First-principles data

Ru [P63/mmc], midpoint of the slip by 1/3[1-100] on (0001), in a short supercell
functional: DFT (r2SCAN)
remark: rough
normal displacement across the fault (positive for expansion): 0.10 Å

Cu₃Pd [Pm-3m], antiphase domain boundary on (001), fault vector 1/2[110]
functional: DFT (r2SCAN)
remark: rough
normal displacement across the fault (positive for expansion): -0.03 Å

IrAl [Pm-3m], antiphase boundary on (110), with a shift of 1/2[1-11], after sliding sideways from the ideal structure, under 2% tensile biaxial strain in the plane
functional: DFT (r2SCAN)
remark: rough
normal displacement across the fault (positive for expansion): 0.21 Å

Y [P63/mmc], I2 stacking fault on (0001)
functional: DFT (r2SCAN)
remark: rough
normal displacement across the fault (positive for expansion): 0.12 Å

ZnTe [F-43m], antiphase domain boundary on (110), after in-plane rigid-body translation from the ideal structure, free electron concentration 2×10²⁰ cm⁻³
functional: DFT (r2SCAN)
normal displacement across the fault (positive for expansion): 0.142 Å

Ag [Fm-3m], intrinsic stacking fault on (111), under 2% tensile biaxial strain in the plane
functional: DFT (r2SCAN)
remark: rough
normal displacement across the fault (positive for expansion): 0.02 Å

InAs [F-43m], antiphase domain boundary on (112), with a lateral rigid-body shift off the ideal structure, averaged over both inequivalent boundaries
functional: DFT (r2SCAN)
normal displacement across the fault (positive for expansion): 0.073 Å

GaP [P6₃mc], extrinsic-type stacking fault on the (0001) plane
functional: DFT (r2SCAN)
normal displacement across the fault (positive for expansion): -0.05 Å
fault-induced potential step ΔV (electron potential energy), crossing towards the cation face: 0.011 eV